compound, symmetry, system, method, remark, result
amorphous Ga-Zn-O with Ga:Zn = 2:1, -, "Zn atom (bonded to 4 O; 3.81 Å from the defect) at an O vacancy holding two H (charge 0; as two H on metals; the missing O was bonded to 3 Ga; nearest metals Ga at 1.6 Å, Ga at 2.2 Å, Ga at 3.1 Å, Zn at 3.2 Å and Ga at 3.3 Å)", LAK on r²SCAN geometries, such values missed their lab check; a learned potential made the glass, ⁶⁷Zn quadrupole coupling constant (C_Q) 22.1 MHz
"MFM capacitor at V = 0 (film: Pca21 Hf0.5Zr0.5O2 (001), both electrodes: W (110))", -, "8 cation planes thick, ordered alloy, at -1% biaxial strain, bcc W strained to fit the film, abrupt single-domain model, polarization counted from cubic fluorite, planes counted from the interface that the polarization points away from", r²SCAN+rVV10, not checked against measurements, Fermi-level density of states of cation layer 7 0.0076 per eV per cation; Fermi-level density of states of cation layer 8 0.20 per eV per cation
NiAl, Pm-3m, "free-standing 0.41 nm thick (111) film, 5 atomic layers, both faces Al-terminated, 300 K, current along [10-1]", PBEsol on rescaled r²SCAN geometries, not checked against measurements, width-normalized ballistic conductance at ΔEF = -0.2 eV 6.21 G₀/nm; width-normalized ballistic conductance at ΔEF = -0.1 eV 5.67 G₀/nm; width-normalized ballistic conductance at ΔEF = +0.1 eV 4.11 G₀/nm; width-normalized ballistic conductance at ΔEF = +0.2 eV 3.32 G₀/nm
Mn_Cu at the (112)[1-10] symmetric tilt grain boundary in θ-CuAl2, -, "most stable solute configuration, Γ = 1/0.83 atoms/nm²", r2SCAN meta-GGA, -, r_min(Mn–Al) measured from the solute 2.48 angstrom; r_min(Mn–Cu) measured from the solute 2.53 angstrom; Bader charge of the manganese solute -2.24 e; on-site moment of the Mn solute by Hirshfeld population analysis 2.23 μB; Voronoi volume of the Mn solute 12.5 Å^3
N2H4 adsorbed on Rh(211) precovered with 9.4 NH per nm², -, 1.07 nm² cell, rev-vdW-DF2, -, shortest N–Rh bond length between adsorbate and surface 2.17 angstrom; intramolecular N–H bond length of the adsorbed species 1.03 angstrom; N–N bond length in the adsorbate 1.45 angstrom
the second transition state in the aqueous cleavage of the Si-O bond of Si(OH)2(O⁻)-OSiH3 (a cluster model of SiO2 in an alkali) by HF, -, "3 further explicit waters, etchant at 1 mol/L, associative path; at this point: Si-O breaks", B3LYP-D4/C-PCM, -, r(Si–O_leaving) 2.348 angstrom; absolute value of the imaginary frequency 124 cm^-1
amorphous In-Zn oxide (In:Zn = 1:1), -, "O atom (neighbours Zn at 2.05 Å (which has 4 O), In at 2.11 Å (4 O), Zn at 2.14 Å (5 O), Zn at 2.14 Å (5 O); 2.36 Å from the defect) at an O vacancy holding one H (charge -1; as H on metal; the missing O was bonded to 3 In and 1 Zn; nearest metals In at 1.7 Å, In at 2.3 Å, In at 2.5 Å, In at 2.5 Å and Zn at 3.5 Å)", HSE06 on r²SCAN geometries, "such values missed their lab check; a learned potential made the glass; it may ionize in a larger cell; metals trap two of the electrons, and in HSE06 such forms are almost never as stable as charge +1", ¹⁷O quadrupole coupling constant (C_Q) -3.43 MHz; quadrupolar asymmetry 0.66
CaZrO3 (perovskite), -, "(111) epilayer with -2% biaxial strain, sp. gr. P21/c, pseudocubic a ≤ b ≤ c", r²SCAN+rVV10, not checked against measurements, lattice parameter along the a axis 3.943 angstrom; b lattice parameter 3.993 angstrom; c lattice parameter 3.993 angstrom; formula-unit volume 62.78 Å^3; mean bridging-anion bond angle between neighbouring octahedra 144.4 degrees; max. cell-angle deviation from 90° 2.1 degrees
F/Mo(100) with 10.1 F atoms nm⁻² adsorbed on the originally clean surface, -, in-plane supercell area: 0.79 nm2, r²SCAN+rVV10, r2SCAN+rVV10's magnetism here may be an artefact; this method missed its lab check on level shifts, electronic work function 5.88 eV; ΔΦ relative to the unmodified surface 1.73 eV
amorphous In-Ga-Zn oxide (In:Ga:Zn = 5:1:6), -, "Zn atom (bonded to 5 O; 3.03 Å from the defect) at an O vacancy holding one H (charge -1; as H on metal; the missing O was bonded to 2 In and 2 Zn; nearest metals Zn at 1.8 Å, In at 2.0 Å, Zn at 2.3 Å, In at 2.7 Å and In at 3.7 Å)", HSE06 on r²SCAN geometries, "such values missed their lab check; a learned potential made the glass; it may ionize in a larger cell; metals trap two of the electrons, and in HSE06 such forms are almost never as stable as charge +1", ⁶⁷Zn quadrupole coupling constant (C_Q) 18.5 MHz
low-density non-crystalline SiO2, -, "one He atom, TS geometry at one supercell's bottleneck, ringed by 8 Si and 8 O atoms and centred 2.31 Å from the nearest atom of the empty host, with a closest He–O contact of 2.44 Å", r²SCAN+rVV10, the glass is a bond-switching model, net Bader charge of the helium atom -0.01 e; maximum host-atom displacement 0.13 angstrom; ΔE_strain of the amorphous host 0.02 eV
"Ni/Ni(111), single adatom at a B-type step", -, -, RPBE, -, ΔE(terrace → step foot) -0.656 eV
the gas-phase dissociation MoOCl(NEt2) → MoOCl + NEt2, -, -, B2GP-PLYP-D3(BJ)//ωB97X-D3(BJ), not checked against measurements; a ground state's spin is unsure, bond cleavage energy at 0 K 3.53 eV
the reaction Ru(dmbd)(CO)3* + O* → Ru(dmbd)(CO)2* + CO2* on Ru(0001) precovered with 7.5 O per nm², -, "1.59 nm² cell, dmbd: 2,3-dimethylbutadiene", optB88-vdW//rev-vdW-DF2, "the same calculation in rev-vdW-DF2 missed its lab check on clean surfaces' barriers; an adsorbed state may be short-lived; the barrier may be too high, as the path starts above the reactants' lowest state; only an estimate, as no saddle converged", activation energy relative to the separately adsorbed reactants 2.89 eV
"slab model of the orthorhombic Pca21 HfO2 (001) surface (free-standing, 8 cation layers)", -, "polarization along c, per 26 Å² cell: 2 H2O on each side, 1 H⁺ removed from the positive side and added to the negative side", r²SCAN+rVV10, not checked against measurements, "out-of-plane distance between metal-ion layers 7 and 8, numbered from the positively poled face 2.505 angstrom"
"TaN(10-11) surface reaction Ta(NH3)F3* → Ta(NH3)F2* + F* (ε phase, N-terminated slab)", -, -, optB88-vdW//rev-vdW-DF2, this method puts whole depositions too far uphill, reaction energy for separately adsorbed reactants and products -0.71 eV
"AlN (wurtzite), Ga content 16.7% and La content 16.7% of cation sites", -, "zero external stress, random alloy modelled by one Al32Ga8La8N48 SQS", r²SCAN+rVV10, -, mean Bader charge on Al atoms 2.48 e; mean Bader charge on Ga atoms 1.61 e; mean Bader charge on La atoms 1.81 e; mean Bader charge on N atoms -2.23 e
a-Si3N4 with an areal density of 4.3 per nm² for NH2 and 4.3 per nm² for NH, -, "reaction [C2H3O2]* + Hf(NEtMe)4 → NEtMe* + [C2H3O2]Hf(NEtMe)3 (Hf(NEtMe)4 = tetrakis(ethylmethylamido)hafnium) at a full inhibitor layer of acetic acid (bound by AcOH + NH2* → C2H3O2* + NH3; 4.3 per nm²), 1.16 nm² periodic slab model", rev-vdW-DF2//r²SCAN+rVV10, "not checked against measurements; crowded by its periodic images; from a constrained structure, not a true saddle; its edge-sharing tetrahedra may be unusually reactive; one patch of a glass that a learned potential made; the slab has a lower form", surface reaction barrier starting from the adsorbed state 2.76 eV
"HI/δ-Ni2Si(100) (Ni-terminated, axes b < a < c)", -, -, RPBE//rev-vdW-DF2, the same calculation in rev-vdW-DF2 missed its lab check, binding energy to the surface (negative if bound) -0.33 eV
Mo(NH)(OH)Cl adsorbate on the mixed molybdenum/nitrogen termination of beta-Mo2N(001), -, -, rev-vdW-DF2, -, intramolecular N–H bond length of the adsorbed species 1.02 angstrom; intramolecular Mo–O bond length of the adsorbed species 2.05 angstrom; intramolecular O–H bond length of the adsorbed species 0.98 angstrom
gas-phase reaction e + Sn(NH2)4 → NH2⁺ + Sn(NH2)3 + 2e, -, -, B2GP-PLYP-D3(BJ)//ωB97X-D3(BJ), not checked against measurements, 0 K thermochemical limit for the reaction 14.17 eV
WC, P-6m2, "randomly placed Si atoms on W sites, 2.9 per 100 lattice sites, or 6% of the W sites, atoms at rest, averaged over directions", LDA + Kubo-Greenwood on PBEsol geometries, not checked against measurements, residual electrical resistivity 218 uOhm cm; specific residual resistivity of the defects ρ0/c 74 μΩ cm per % of sites
"Al0.67Sc0.33N (wurtzite), Mg content 2.08% and Hf content 2.08% of cation sites", -, "σ = 0, Al30Sc16HfMgN48 SQS (one configuration), lowest path found for P reversal of 48 f.u., no constraint on the path", HSE06 on r²SCAN+rVV10 geometries, -, computed energy gap (at the transition state) 2.79 eV
cubic In2O3, -, "substitutional iron on the indium site (FeIn), charge 0, spin 5/2, on the In site with 6 O at a mean 2.19 Å, about C2 symmetry, nucleus: In with 6 O at 2.13 to 2.24 Å, 3.82 Å from the atom with the most spin, mean of 2 alike", PBEsol on HSE06 geometries, the isotropic part lacks core polarization, indium-115 isotropic HFC constant 6.37 MHz; axial hyperfine parameter b for indium-115 (with A∥ = a + 2b) 0.90 MHz
Ru at the Σ9 (111)/(-1-15)[1-10] ATGB of fcc Cu, -, "Cu substitutional site, 1.2 Å off the boundary plane, 1 solute/1.00 nm²", r2SCAN meta-GGA, this method missed its lab check, E_seg vs. substitutional solute in bulk Cu (E_seg < 0: segregation favored) -0.08 eV
C49 HfSi2, No. 63, "cell edges c, a, b in order of increasing length", r²SCAN + Boltzmann transport with electron-phonon scattering, this method missed its lab check on Hall coefficients for a constant mean free path; so anisotropic that a polycrystal's value can lie far from the mean, "normal Hall coefficient at 295 K (low field along a, negative for n-type conduction) -17.8 ×10⁻¹⁰ m³/C; ordinary low-field Hall coefficient RH for B ∥ b at 295 K (negative for electrons) -1.41 ×10⁻¹⁰ m³/C; 295 K low-field ordinary Hall coefficient (B along c, electrons negative, holes positive) -21.1 ×10⁻¹⁰ m³/C; orientation-averaged normal Hall coefficient at 295 K (low field, negative for n-type conduction) -13.5 ×10⁻¹⁰ m³/C; Hall mobility μH limited by electron-phonon scattering (T = 295 K, from orientationally averaged quantities) 83 cm²/(V s)"
beta-Ga2O3, No. 12, "substitutional zinc on the gallium site (ZnGa), lowest-energy structure taken separately for each charge", HSEsol, not checked against measurements, "algebraically smallest eigenvalue of Pij, the elastic dipole tensor, in the -1 charge state with EF at the valence-band edge (positive if the crystal expands) 4.1 eV; elastic dipole tensor, middle principal component, q = -1, EF at VBM, positive if the defect expands the lattice 4.3 eV; maximum eigenvalue of the elastic dipole tensor Pij for q = -1 and EF = E_VBM (positive = expansive) 5.1 eV"
gaseous RhOBr2, -, name: dibromooxorhodium, ωB97M-V//ωB97X-D3(BJ), -, electronic energy of the quartet relative to the doublet 0.61 eV
Ru3Sn7, Im-3m, r2SCAN structure, HSE06 + Boltzmann transport with a constant mean free path, the same calculation in r2SCAN missed its lab check, nH(295 K) from the magnitude of the mean Hall coefficient 0.661 ×10²² cm⁻³; Hall mobility per nanometre of carrier mean free path (T = 295 K) 3.68 cm²/(V s)
rutile TiO2 with 2 Al for Ti and 1 O vacancy in 8 formula units, -, "lowest arrangement found, (110) film at 0% biaxial strain, space group Cm", HSE06 on r²SCAN+rVV10 geometries, not checked against measurements, computed energy gap 3.80 eV
InGaZnO4, No. 10, "missing zinc atom (VZn), cation-ordered structure, total magnetic moment 1 μB for q = +1 and 0 μB for q = 0", HISS, "one charge is never the lowest (negative U); from an extrapolated curve; such barriers missed their lab check, and real ones can be far lower", "height of the crossing point above the initial-state minimum in the configuration coordinate diagram, hole capture at q = 0 0.01 eV"
W2N, No. 141, interstitial copper (Cu_{i}), RPBE on r²SCAN geometries, not checked against measurements; the host's order may not be its lowest; it pushes an atom of N off its site, "dissolution energy of Cu, referenced to bulk Cu 3.82 eV"